Calculated properties

At the r2SCAN level, interstitial O in amorphous In-Ga oxide (In:Ga = 1:2) (at a site where it rests at charge 0 as a peroxide ion, with O bonded to Ga at 1.95 Å, In at 2.18 Å, and O bonded to In at 2.14 Å, In at 2.15 Å, Fermi level at the conduction band minimum, against ½O2) (remark: a learned potential made the glass; not checked against measurements, and a related check on crystals missed; a single hole may be bound too weakly; one site in one model; includes a lasting rearrangement of the glass) shows a formation energy of the defect in the -1 charge state of 0.14 eV.
At the r2SCAN+rVV10//rev-vdW-DF2 level, the boron adatom on γ-phase TiAl(110) with Al as the outermost layer (remark: the same calculation in rev-vdW-DF2 missed its lab check; the slab's lower magnetic state isn't used) shows a formation energy relative to BH3(g) and H2(g) of -0.41 eV.
At the optB88-vdW//rev-vdW-DF2 level, the CoO(acac) surface species on the (0001) facet of Co (acac: acetylacetonate) (remark: the same calculation in rev-vdW-DF2 missed its lab check) shows a formation energy relative to Co(s), CH4(g), H2O(g) and H2(g) of 4.21 eV.
According to rev-vdW-DF2, CH3C(CH)(CH3)NH2(ads) on Ru(0001) (remark: this method missed its lab check) has an energy of formation from CH4(g), NH3(g) and H2(g) of 1.76 eV.
According to rev-vdW-DF2, atomic N adsorbed on Al-terminated θ-CuAl2(001) (remark: this method missed its lab check) has a formation energy relative to NH3(g) and H2(g) of -0.66 eV.
At the RPBE//rev-vdW-DF2 level, Rh(cyclo[CH2CH2CHCHCH2CHCHCH])(EtCp) adsorbed on Rh(211) (remark: the same calculation in rev-vdW-DF2 missed its lab check; some starts fell apart, so it may be short-lived) shows a formation energy E_f with respect to solid rhodium and gaseous CH4 and H2 of 17.23 eV.
At the r2SCAN+rVV10//rev-vdW-DF2 level, SiCH2CHCH2/NiSi(111) with mixed Ni/Si termination (remark: the same calculation in rev-vdW-DF2 missed its lab check; a pose that displaces a surface atom is lower) shows an energy of formation from CH4(g), SiH4(g) and H2(g) of 1.36 eV.
At the r2SCAN level, the N_O defect in amorphous InGaZnO4 (O position with first-shell Ga at 1.84, 1.88 Å and Zn at 2.03 Å in the undefected host, E_F at the CB minimum, (1/2)N2 and (1/2)O2 as energy references) (remark: a learned potential made the glass; not checked against measurements, and a related check on crystals missed; a single hole may be bound too weakly; one site in one model) shows a formation energy of the defect in the 0 charge state of 4.74 eV.
According to HISS, the nitrogen-on-oxygen substitutional defect in amorphous indium-gallium-zinc oxide (In:Ga:Zn molar ratio of 3:1:1) (O position with first-shell Zn at 1.91, 1.94 Å and In at 2.10 Å in the undefected host, E_F at the CB minimum, (1/2)N2 and (1/2)O2 as energy references) (remark: a learned potential made the glass; not checked against measurements, and a related check on crystals missed; one site in one model; may include the glass's own relaxation; includes a lasting rearrangement of the glass) has a formation energy of the defect in the +1 charge state of 6.26 eV.
According to HSE06, the fluorine-on-oxygen substitutional defect in amorphous indium-gallium-zinc oxide (In:Ga:Zn molar ratio of 1:3:2) (O position with first-shell Ga at 1.82, 1.88 Å and Zn at 1.94 Å in the undefected host, E_F at the CB minimum, (1/2)F2 and (1/2)O2 as energy references) (remark: a learned potential made the glass; not checked against measurements; one site in one model; the ion has left its site, so it's more like an interstitial near a neutral vacancy) has a formation energy of the defect in the -1 charge state of 0.24 eV.
At the optB88-vdW//rev-vdW-DF2 level, Ta(CH3C(CH2)(CH3)N)(N(CH3)2)3 adsorbed on Si-terminated TaSi2(10-12) (remark: the same calculation in rev-vdW-DF2 missed its lab check) shows a formation energy relative to Ta(s), CH4(g), NH3(g) and H2(g) of 5.07 eV.
According to optB88-vdW//rev-vdW-DF2, AlCl4/Al3Sc(111) with mixed Al/Sc termination (remark: the same calculation in rev-vdW-DF2 missed its lab check; some starts fell apart, so it may be short-lived) has a formation energy E_f with respect to solid aluminum and gaseous HCl and H2 of -6.38 eV.
At the optB88-vdW//rev-vdW-DF2 level, SiH3SiHSiH3 adsorbed on Ru/Si-terminated CsCl-type RuSi(110) precovered with 1.2 dmbd per nm² (1.7 nm² cell, dmbd: 2,3-dimethylbutadiene) (remark: the same calculation in rev-vdW-DF2 missed its lab check on clean surfaces; a bond is so stretched that an adsorbate may be little more than its pieces; an adsorbed state may be short-lived) shows a formation energy relative to SiH4(g) and H2(g) of -2.13 eV.
According to rev-vdW-DF2, CH3CH on the Sc/Si-terminated ScSi(010) surface (c < a < b setting) (remark: this method missed its lab check) has a formation energy relative to CH4(g) and H2(g) of 1.92 eV.
At the HISS level, an O vacancy near the interface of SiO2 on the polar faces of GaN (4.4 Å into the amorphous SiO2 from interface 1, the Ga face, (0001), of GaN against SiO2, at a site bonded to 2 Si, Fermi level at the VBM of GaN, against O2 molecules) (remark: one site in one model; a nearby site is lower; a lower state of another sort isn't counted; not checked against measurements) shows a formation energy, charge state +1 of 4.27 eV.
At the rev-vdW-DF2 level, CHOH adsorbed on F-precovered Mo(110) with 10.7 F atoms per nm² (simulation cell of 1.12 nm² in the surface plane) (remark: this method missed its lab check on clean surfaces; the layer rearranges into a higher form than its reference, and a lower one may exist; the layer has a lower arrangement that the search missed) shows an energy of formation from CH4(g), H2O(g) and H2(g) of 1.06 eV.
According to RPBE//rev-vdW-DF2, Al(C2H5)2 adsorbed on Al-terminated RuAl(100) (remark: the same calculation in rev-vdW-DF2 missed its lab check) has a formation energy E_f with respect to solid aluminum and gaseous CH4 and H2 of 3.41 eV.
According to optB88-vdW//rev-vdW-DF2, Al(dmap)(CH3) adsorbed on Cu(111) (dmap: 1-dimethylamino-2-propoxide) (remark: the same calculation in rev-vdW-DF2 missed its lab check) has a formation energy relative to Al(s), CH4(g), H2O(g), NH3(g) and H2(g) of 2.11 eV.
At the RPBE//rev-vdW-DF2 level, adsorbed cyclo-CH2CH2CH2CH2CH on hexagonal MoSi2(10-11) with Si termination (remark: the same calculation in rev-vdW-DF2 missed its lab check) shows a formation energy relative to CH4(g) and H2(g) of 4.65 eV.
At the optB88-vdW//rev-vdW-DF2 level, N(CH3)2 on the Si-terminated (021) facet of TiSi2 in the C49 structure (axis convention a < c < b) (remark: the same calculation in rev-vdW-DF2 missed its lab check) shows an energy of formation from CH4(g), NH3(g) and H2(g) of 0.61 eV.
According to rev-vdW-DF2, CH3CHCHC(ads) on W(110) (remark: this method missed its lab check) has a formation energy relative to CH4(g) and H2(g) of 2.22 eV.
According to optB88-vdW//rev-vdW-DF2, SiHCl2 adsorbed on Si-terminated ZrSi2(021) (axes c < a < b) (remark: the same calculation in rev-vdW-DF2 missed its lab check) has an energy of formation from HCl(g), SiH4(g) and H2(g) of -2.76 eV.
At the r2SCAN level, interstitial-type H defect near the boundary of non-crystalline HfO2 on non-crystalline InGa3Zn2O8 (amorphous InGa3Zn2O8 layer, 1.1 Å away from interface 1, bonded to 1 oxygen when the charge is +1 and to 2 zinc when it is -1, Fermi level at the top of the valence band of amorphous InGa3Zn2O8, with respect to H2 molecules) (remark: one site in one model; not checked against measurements) shows a formation energy, charge state +1 of -2.64 eV and a formation energy, charge state -1 of 3.11 eV.
According to HSE06, hydrogen interstitial defect in a-Ga-Zn-O, Ga/Zn = 1/5 (mean over 4 sites with 3 Zn around the site, Fermi level at the conduction band minimum, against ½H2) (remark: a learned potential made the glass; not checked against measurements) has a formation energy in charge state -1 (hydride configurations only for charge -1) of 0.57 eV.
At the optB88-vdW//rev-vdW-DF2 level, CH3N(CH3)CH2CHN(CH3)CH3 adsorbed on Ni(111) (remark: the same calculation in rev-vdW-DF2 missed its lab check) shows an energy of formation from CH4(g), NH3(g) and H2(g) of 4.31 eV.
According to DD-PBE0, O interstitial in amorphous In-Ga-Zn-O (In:Ga:Zn = 2:1:3) (at a site where it rests at charge 0 as a peroxide ion, with O bonded to In at 2.15 Å, In at 2.27 Å, and O bonded to Zn at 1.93 Å, Zn at 2.07 Å, Fermi level at the conduction band minimum, against ½O2) (remark: a learned potential made the glass; not checked against measurements, and a related check on crystals missed; one site in one model) has a formation energy of the defect in the 0 charge state of 0.62 eV and a formation energy of the defect in the -2 charge state of -1.13 eV.
At the RPBE//rev-vdW-DF2 level, adsorbed AlClI3 on Al-terminated Al3Ti(110) (remark: the same calculation in rev-vdW-DF2 missed its lab check; a bond is so stretched that an adsorbate may be little more than its pieces) shows a formation energy relative to Al(s), HCl(g), HI(g) and H2(g) of -4.39 eV.
According to rev-vdW-DF2, adsorbed Si2 on Si-terminated NbSi2(10-12) (remark: this method missed its lab check) has a formation energy relative to SiH4(g) and H2(g) of -1.07 eV.
According to HISS, V_O near the a-Al2O3/a-InGaZn4O7 interface (d = 2.1 Å from interface 2 into a-Al2O3, local coordination 3 × Al, E_F = E_V (a-InGaZn4O7), μ ref. O2 molecule) (remark: one site in one model; not converged with the cell's size; not checked against measurements) has a formation energy, charge state +1 of 3.38 eV and a formation energy, charge state 0 of 6.18 eV.
According to r2SCAN, self-trapped holes (a peroxide at charge +2) in amorphous In-Ga oxide (In:Ga = 1:5) (on atoms within a few Å of an O site at the top of the valence band, originally bonded to Ga at 1.77 Å, Ga at 1.81 Å, Fermi level at the conduction band minimum, against the perfect film) (remark: a learned potential made the glass; not checked against measurements, and a related check on crystals missed; one site in one model; the holes would rather be in the valence band) has a formation energy of the defect in the +2 charge state of 3.51 eV.
At the HSE06 (relaxed in HSE06) level, the nitrogen-on-oxygen substitutional defect in amorphous indium-gallium-zinc oxide (In:Ga:Zn molar ratio of 2:1:1) (Fermi level at the conduction band edge, reference states ½N2 and ½O2, oxygen site with original nearest neighbors Ga (1.87 Å) and In (2.05, 2.14 Å)) (remark: a learned potential made the glass; not checked against measurements, and a related check on crystals missed; one site in one model) shows a formation energy of the defect in the +1 charge state of 5.91 eV, a formation energy of the defect in the 0 charge state of 4.57 eV and a formation energy of the defect in the -1 charge state of 4.16 eV.
According to optB88-vdW//rev-vdW-DF2, Si adatom on Al/Ir-terminated IrAl(110) (remark: the same calculation in rev-vdW-DF2 missed its lab check) has a formation energy relative to SiH4(g) and H2(g) of -0.75 eV.